N12 run on Mg2Zn3Al [#166], biaxially strained by -1.6% in the (0001) plane finished: DOS within ~0.2 eV of EF = 0.324 states/eV per atom, half-trace of the in-plane stress tensor (compression negative) = -1.650 GPa
GGA-PBEsol run on As4Te3 [#166] finished: DOS within ~0.2 eV of EF = 0.090 states/eV per atom
HSE run on Ir3Zn [#65] finished: calculated VBM–CBM gap = 0.00 eV
HSE run on Sr4SeTe3 [Cmmm] finished: calculated VBM–CBM gap = 2.50 eV
HSE run on RbNaAg4Au2S4 [#12] finished: average distance from Rb to its 18 nearest neighbors = 3.977 Å, average distance from Na to its 18 nearest neighbors = 3.967 Å
MS1 run on Cu4S3O [#121] finished: DOS within ~0.2 eV of EF = 0.427 states/eV per atom
GGA-PBEsol run on CaTlO6Br [#149] finished: ΔHf = -0.70 eV/atom
HSE run on BaAuIn [P-6m2], on the lattice of BaPdIn finished: DOS within ~0.2 eV of EF = 0.586 states/eV per atom, mean Fermi speed = 6.294 10⁵ m/s
LDA run on K3AgZn2Se4 [#8] finished: electron effective mass m* = 0.19 m_0
GGA-PBEsol run on Ba6SSe3Te2 [C2/m] finished: bulk modulus B0 = 38 GPa
mBEEF run on BaCaCdSb2 [#36] finished: electron effective mass m* = 0.30 m_0
r2SCAN+D3(BJ) run on CsH2I [#59] finished: density ρ = 3.549 g cm⁻³, average nearest-neighbor distance ⟨dNN⟩ = 1.962 Å, a = 5.448 Å, b-axis length = 5.632 Å, unit-cell parameter c = 7.986 Å, mean bond length between the Cs site and its 2 nearest neighbours = 3.258 Å